crystal  symmetry  method  result
Sc$_{4}$Mg$_{3}$Pt  P4/mmm, no. 123  r2SCAN  mean Bader charge on scandium atoms 1.12 e; mean Bader charge on magnesium atoms -0.63 e; mean Bader charge on platinum atoms -2.59 e
LiAc$_{2}$TaS$_{6}$  R-3, no. 148  r2SCAN  mean Bader charge on lithium atoms 0.89 e; mean Bader charge on actinium atoms 2.14 e; mean Bader charge on tantalum atoms 2.28 e; mean Bader charge on sulfur atoms -1.24 e
CuAuIn  Imma, no. 74  r2SCAN  mean Bader charge on copper atoms 0.09 e; mean Bader charge on gold atoms -0.66 e; mean Bader charge on indium atoms 0.57 e
ZrPd$_{12}$Au$_{6}$  R-3, no. 148  r2SCAN  mean Bader charge on zirconium atoms 1.86 e; mean Bader charge on palladium atoms -0.10 e; mean Bader charge on gold atoms -0.12 e
Pd$_{2}$Te$_{2}$Se  P2$_{1}$/m, no. 11  r2SCAN  mean Bader charge on palladium atoms -0.02 e; mean Bader charge on tellurium atoms 0.19 e; mean Bader charge on selenium atoms -0.35 e
Na$_{3}$Pu$_{2}$F$_{8}$  Cmmm, no. 65  r2SCAN+U  mean Bader charge on sodium atoms 0.90 e; mean Bader charge on plutonium atoms 2.02 e; mean Bader charge on fluorine atoms -0.84 e
C8H7IO3  P-1  r2SCAN+rVV10  mean Bader charge on carbon atoms 0.23 e; mean Bader charge on hydrogen atoms 0.24 e; mean Bader charge on oxygen atoms -1.22 e; mean Bader charge on iodine atoms 0.10 e
Th2Pt4BeSi3  P-4m2  r2SCAN  mean Bader charge on thorium atoms 1.96 e; mean Bader charge on platinum atoms -1.89 e; mean Bader charge on beryllium atoms 1.43 e; mean Bader charge on silicon atoms 0.74 e
Fe2MnSi  P4/mmm  r2SCAN  mean Bader charge on iron atoms 0.05 e; mean Bader charge on manganese atoms 0.30 e; mean Bader charge on silicon atoms -0.39 e
Cs2YbF5  C2/m  r2SCAN  mean Bader charge on cesium atoms 0.92 e; mean Bader charge on ytterbium atoms 2.30 e; mean Bader charge on fluorine atoms -0.83 e
La$_{4}$IrPSe$_{2}$  P2/m, no. 10  r2SCAN+rVV10  mean Bader charge on lanthanum atoms 1.61 e; mean Bader charge on iridium atoms -1.90 e; mean Bader charge on phosphorus atoms -1.79 e; mean Bader charge on selenium atoms -1.37 e
YFeO$_{3}$  P6$_{3}$cm, no. 185  r2SCAN+U  mean Bader charge on yttrium atoms 2.24 e; mean Bader charge on iron atoms 1.87 e; mean Bader charge on oxygen atoms -1.37 e
UHSeI  R3m, no. 160  r2SCAN+rVV10  mean Bader charge on uranium atoms 1.92 e; mean Bader charge on hydrogen atoms -0.55 e; mean Bader charge on selenium atoms -0.90 e; mean Bader charge on iodine atoms -0.47 e
CrSbSe$_{3}$  Pnma, no. 62  r2SCAN+rVV10  mean Bader charge on chromium atoms 1.25 e; mean Bader charge on antimony atoms 1.01 e; mean Bader charge on selenium atoms -0.75 e
Hf$_{4}$FeCo$_{3}$  I4/mmm, no. 139  r2SCAN  mean Bader charge on hafnium atoms 1.35 e; mean Bader charge on iron atoms -1.36 e; mean Bader charge on cobalt atoms -1.35 e
NaCl-type YbSe  -  r2SCAN+rVV10  mean Bader charge on ytterbium atoms 1.49 e; mean Bader charge on selenium atoms -1.49 e
C10H14MnN8O2  P-1  r2SCAN+rVV10  mean Bader charge on manganese atoms 1.61 e; mean Bader charge on carbon atoms 1.14 e; mean Bader charge on oxygen atoms -1.27 e; mean Bader charge on nitrogen atoms -1.43 e; mean Bader charge on hydrogen atoms 0.07 e
Sc$_{3}$ZrPd$_{4}$  R-3m, no. 166  r2SCAN  mean Bader charge on scandium atoms 1.60 e; mean Bader charge on zirconium atoms 1.62 e; mean Bader charge on palladium atoms -1.60 e
Cs$_{4}$ZrTe$_{4}$  P4$_{2}$/nmc, no. 137  r2SCAN+rVV10  mean Bader charge on cesium atoms 0.77 e; mean Bader charge on zirconium atoms 1.70 e; mean Bader charge on tellurium atoms -1.20 e
Ti$_{3}$VC$_{2}$As$_{2}$  P3m1, no. 156  r2SCAN  mean Bader charge on titanium atoms 1.59 e; mean Bader charge on vanadium atoms 1.36 e; mean Bader charge on carbon atoms -1.95 e; mean Bader charge on arsenic atoms -1.11 e
LaRuRhSi2  I-4m2  r2SCAN  mean Bader charge on lanthanum atoms 1.59 e; mean Bader charge on ruthenium atoms -0.95 e; mean Bader charge on rhodium atoms -1.05 e; mean Bader charge on silicon atoms 0.20 e
Y$_{6}$Te$_{3}$Se$_{2}$  R-3m, no. 166  r2SCAN+rVV10  mean Bader charge on yttrium atoms 1.37 e; mean Bader charge on tellurium atoms -1.57 e; mean Bader charge on selenium atoms -1.75 e
La$_{2}$Mg$_{5}$Ag$_{3}$  Cmc2$_{1}$, no. 36  r2SCAN  mean Bader charge on lanthanum atoms 1.18 e; mean Bader charge on magnesium atoms 1.15 e; mean Bader charge on silver atoms -2.65 e
YCu$_{2}$Br$_{6}$  C2/c, no. 15  r2SCAN+U+rVV10  mean Bader charge on yttrium atoms 2.09 e; mean Bader charge on copper atoms 0.64 e; mean Bader charge on bromine atoms -0.56 e
Li$_{2}$ZnSn  Fm-3m, no. 225  r2SCAN  mean Bader charge on lithium atoms 0.85 e; mean Bader charge on zinc atoms -0.46 e; mean Bader charge on tin atoms -1.24 e
TaNb$_{2}$Fe  I4/mmm, no. 139  r2SCAN  mean Bader charge on tantalum atoms 0.25 e; mean Bader charge on niobium atoms 0.25 e; mean Bader charge on iron atoms -0.75 e
Y$_{3}$MgN  R-3c, no. 167  r2SCAN  mean Bader charge on yttrium atoms 1.19 e; mean Bader charge on magnesium atoms -1.46 e; mean Bader charge on nitrogen atoms -2.10 e
Ca$_{2}$Pt$_{2}$In  Immm, no. 71  r2SCAN  mean Bader charge on calcium atoms 1.39 e; mean Bader charge on platinum atoms -1.44 e; mean Bader charge on indium atoms 0.11 e
FePt2Cu  Pmmm  r2SCAN  mean Bader charge on iron atoms 0.90 e; mean Bader charge on platinum atoms -0.62 e; mean Bader charge on copper atoms 0.34 e
BaRh$_{2}$In$_{3}$  Cmcm, no. 63  r2SCAN  mean Bader charge on barium atoms 1.21 e; mean Bader charge on rhodium atoms -0.84 e; mean Bader charge on indium atoms 0.16 e
Ca2IrPd3Ga4  P-4m2  r2SCAN  mean Bader charge on calcium atoms 1.45 e; mean Bader charge on iridium atoms -1.12 e; mean Bader charge on palladium atoms -0.96 e; mean Bader charge on gallium atoms 0.27 e
Sc$_{5}$Ni$_{4}$In  P4/mmm, no. 123  r2SCAN  mean Bader charge on scandium atoms 1.46 e; mean Bader charge on nickel atoms -1.55 e; mean Bader charge on indium atoms -1.12 e